Computed values

We ran r2SCAN+rVV10 on the reaction O-H* + BCl3 → O-BCl2* + HCl on methylated amorphous SiO2 with 2.8 Si-CH3/nm² and 1.4 OH/nm² (model of SiOCH) (A = 1.45 nm² per cell) (remark: one patch of a glass that a learned potential made; the slab may have a lower form) and found that its length of the new B-O bond in the product is 1.33 angstrom.

When the reaction O-H* + BCl3 → O-BCl2* + HCl on amorphous Al2O3 surface with an OH density of 7.2 nm⁻² (A = 1.11 nm² per cell) is calculated with r2SCAN+rVV10 (remark: one patch of a glass that a learned potential made; other bonds change too; the slab has a lower form), the length of the new B-O bond in the product is 1.30 angstrom.

We ran r2SCAN+rVV10 on the reaction O-H* + BCl3 → O-BCl2* + HCl (first ligand exchange) on Ge(100)-(2×1), with one OH and one H on each dimer, and every OH on the same side of the row (1.28 nm² cell) and found that its B-O bond length of the newly formed bond in the product is 1.32 angstrom.